[r2SCAN+rVV10] CH₈CuN₂O₅P₂ in C2/c: K/G = 2.25, longitudinal wave speed cL = 3.93 km s⁻¹, speed of sound (transverse waves) = 2.08 km s⁻¹, average speed of sound = 2.32 km s⁻¹, Debye temp. = 329 K, minimal lattice thermal conductivity (k_min) = 1.0 W/m-K
[r2SCAN+rVV10] ordered Sc₂Te₂.₅S₀.₅ in C2/m: real part of the dielectric function at 633 nm = 8.8, imaginary permittivity ε″ at 633 nm = 14
[r2SCAN] Mg₄RhPt₃ in I4/mmm: optical reflectivity R at 450 nm = 59 %, optical reflectivity R at 550 nm = 66 %, optical reflectivity R at 633 nm = 68 %, optical reflectivity R at 650 nm = 68 %
[r2SCAN] BaLaIO6 in P312: electron DOS effective mass = 0.63 m_0, effective density of states at the conduction band edge at 300 K = 1.2e+19 per cm³, CB1–CB2 separation = 2.77 eV, effective mass of holes = 1.9 m_0, density-of-states mass md* for holes = 1.8 m_0, effective density of states in the valence band at 300 K = 5.9e+19 per cm³
[r2SCAN+U] Sr2MnAlO5 in Ima2: electron DOS effective mass = 1.7 m_0, effective density of states at the conduction band edge at 300 K = 5.3e+19 per cm³, E(next same-spin CB) − E(lowest CB) = 2.47 eV, effective mass of holes = 4.8 m_0, density-of-states mass md* for holes = 7.9 m_0, effective density of states in the valence band at 300 K = 5.6e+20 per cm³
[r2SCAN] SrMgIr2Ga2 in P-3m1: mean Bader charge on strontium atoms = 1.42 e, mean Bader charge on magnesium atoms = 1.61 e, mean Bader charge on iridium atoms = -1.67 e, mean Bader charge on gallium atoms = 0.16 e
[r2SCAN] LaNiRhSbP in P4/nmm: density of states at the Fermi level = 0.43 per eV per atom
[r2SCAN] TaVB₃ in Cmcm: shear modulus μ = 236 GPa, Young modulus = 563 GPa, Poisson's ratio (μ) = 0.19, density = 9.64 g cm⁻³, inverse volume compressibility = 303 GPa, universal anisotropy index A^U = 0.10